Compound & Space group & Theory & Formation energy [eV/atom] & measured \\
\hline
chalcopyrite CuGaTe$_2$ & I-42d & rev-vdW-DF2 & -0.24 & formation enthalpy -168.2 kJ/mol \\
C40 VSi2 & P6422 & HSEsol & -0.60 & formation enthalpy -0.43364 eV/atom (298 K) \\